FeCr2S4 [C2/m], (001) surface, 15.3 Å film; PBEsol (remark: doubtful); surface energy σ: 2.09 J m-2
(010)-oriented CaMg$_2$Rh surface [No. 62], 7.8 Å slab; optPBE-vdW; workfunction: 3.37 eV